Calculated properties

compound; system; theory; remark; nuclear quadrupole interaction constant C_Q(¹¹⁵In) [MHz]; η_Q
InGaZnO4 in the amorphous state; In atom (bonded to 6 O at 2.08 to 2.54 Å), defect-free, quenched sample 2; r²SCAN; "such values missed their lab check, which had only other elements; a learned potential made the glass; the sign means little, as η is near 1"; 117; 0.94